First-principles data

formula; space group; case; theory; mean tensile surface stress (τ_11 + τ_22)/2 [N/m]
BaMn2Bi2; I4/mmm; (103) surface, ending in Mn over Bi; r2SCAN+rVV10; 0.5